NbIr5 (Cmmm) was studied in DFT-LDA (remark: doubtful: it includes the strain energy of another functional's geometry), where its energy of formation equals -0.4 eV/atom. BaCdCu2Zn (I-4m2) was studied in SevenNet-l3i5 (machine-learned potential), where its volume equals 22 Å³/atom. BaSrCd4In2Ga2 (Amm2) was studied in GGA-PBEsol, where its elastic Debye temperature equals 214.5 K. Within PET-MAD-S 1.6 (machine-learned potential), CdHg3Se3Te (R3m) is found to have an elastic constant C44 of 10.93 GPa, a Poisson's ratio (Hill average) of 0.380, a longitudinal speed of sound in a polycrystal of 2.865 km/s, a transverse speed of sound in a polycrystal of 1.261 km/s and an elastic Debye temperature of 134.9 K.